DFT results

With r2SCAN, we obtain for Ni15ScLa47N in Cm a heat of formation of -0.19 eV/atom.
With r2SCAN, we obtain for the Zr4C3S(0001) surface in P63/mmc a work function φ of 5.01 eV.